crystal & symmetry & theory & free-carrier plasma frequency [eV] & rms band velocity at the Fermi level [×10⁵ m/s] & figure of merit ρ$_{0λ}$ [×10⁻¹⁶ Ω m²] & min. plasma freq. [eV] & largest intraband plasma frequency [eV] & resistivity–mean free path product along the best axis [×10⁻¹⁶ Ω m²] \\
\hline
AgAu$_3$Zn$_8$ & Fmmm & r2SCAN meta-GGA & 7.74 & 11.2 & 9.65 & 6.86 & 8.17 & 8.74 \\
Mn$_2$Co$_2$NiPtAl$_2$ & P$\bar{4}$m2 & r2SCAN meta-GGA & 5.04 & 7.80 & 15.5 & 5.00 & 5.11 & 15.4 \\